DFT results

transition-state theory on RPBE//r2SCAN+rVV10 predicts that the reaction O-SiCl3* + N2H4 → O-SiCl2(NHNH2)* + HCl (co-reactant's ligand exchange; following O-H* + SiCl4 → O-SiCl3* + HCl; the grafted Si is bonded to one O of the surface) on α-cristobalite SiO<sub>2</sub>(101) surface with 4.9 single silanol groups/nm² (periodic cell with a 1.63 nm² cross section) (remark: r2SCAN+rVV10 missed its lab check on barriers; a lower path may exist) has a log10 of the rate constant (s⁻¹) for reaction from the adsorbed state at 400 °C of 7.4.